Calculated properties

[r2SCAN+rVV10] Ge4Se3S [P-1]: rms displacement u_rms of S along [100] at T = 298 K = 0.120 angstrom, r.m.s. amplitude of vibration of sulfur parallel to the b axis at 298 K = 0.120 angstrom, root-mean-square displacement of sulfur along the c axis at 298 K = 0.116 angstrom
[DFT (r2SCAN)] CaB2O4 [Pbcn]: rms displacement u_rms of Ca along [100] at T = 298 K = 0.084 angstrom, r.m.s. amplitude of vibration of calcium parallel to the b axis at 298 K = 0.090 angstrom, root-mean-square displacement of calcium along the c axis at 298 K = 0.090 angstrom, rms displacement u_rms of B along [100] at T = 298 K = 0.076 angstrom, r.m.s. amplitude of vibration of boron parallel to the b axis at 298 K = 0.072 angstrom, root-mean-square displacement of boron along the c axis at 298 K = 0.107 angstrom
[r2SCAN+rVV10] ZrNI [R-3m]: root-mean-square displacement of zirconium along the c axis at 298 K = 0.075 angstrom, u_rms of Zr perpendicular to c at 298 K = 0.065 angstrom, root-mean-square displacement of nitrogen along the c axis at 298 K = 0.080 angstrom, u_rms of N perpendicular to c at 298 K = 0.076 angstrom, root-mean-square displacement of iodine along the c axis at 298 K = 0.090 angstrom, u_rms of I perpendicular to c at 298 K = 0.085 angstrom
[DFT (r2SCAN)] RbNH2SO3 [Pbca]: rms displacement u_rms of O along [100] at T = 298 K = 0.163 angstrom, r.m.s. amplitude of vibration of oxygen parallel to the b axis at 298 K = 0.170 angstrom, root-mean-square displacement of oxygen along the c axis at 298 K = 0.167 angstrom